Simulation summary

At the r2SCAN molecular dynamics level, the recoil ejection of SiF2 from the surface of α-quartz SiO2(0001) + 4.9 HF nm⁻² (added to the bare, siloxane-closed surface) (kick along the outward normal to the group SiF2 as a whole, which has 2 Si-O bonds to the surface and whose Si lies 1.34 Å below the highest atom, 1.44 nm² cell at 0 K) (remark: not checked against measurements) shows an outward kinetic energy left to the SiF2O once it has escaped (estimated after a recoil of 18.75 eV) of 0.84 eV.